With r²SCAN+rVV10, we obtain for a cubic InP (110)/tetragonal AlGaAs₂ (100) [zincblende (110)] junction a work of separation per unit interface area of 1.93 J/m², a shortest interatomic distance across the interface of 2.35 Å and an interfacial dipole shift of -0.07 eV.